DFT results

Q: What does rev-vdW-DF2//r2SCAN+rVV10 give for the ligand transfer F* + AlCl(CH3)2 → Cl* + AlF(CH3)2, which hands Cl to a top Ga atom (originally bonded to 3 F and 2 O; already with 2 Cl in place of as many F) on F-terminated β-Ga₂O₃(010) (11.6 F/nm²) (1.37 nm² surface cell) (remark: not checked against measurements; the surface is metastable, as it has a lower form)?
A: The E(most strongly bound state found) − E(separated reactants) is -2.43 eV.

Q: What does RPBE//r2SCAN+rVV10 give for the ligand transfer F* + HCl → Cl* + HF, which hands Cl to a top Al atom (originally bonded to 5 F) on α-AlF₃(01-12) at its fivefold-coordinated site (1.92 nm² surface cell) (remark: not checked against measurements)?
A: The E(most strongly bound state found) − E(separated reactants) is -0.50 eV.

Q: What does HSE06-D3(BJ)//r2SCAN+rVV10 give for the ligand transfer F* + SnCl2 → Cl* + SnFCl, which hands Cl to a top Zn atom (originally bonded to 4 F and 1 O) on fluorine-passivated wurtzite ZnO(10-10) with 11.9 fluorine atoms per nm² (1.34 nm² surface cell) (remark: not checked against measurements; the surface is metastable, as it has a lower form)?
A: The E(most strongly bound state found) − E(separated reactants) is -1.94 eV and the energy change from the most tightly bound state found to the separated products is 1.58 eV.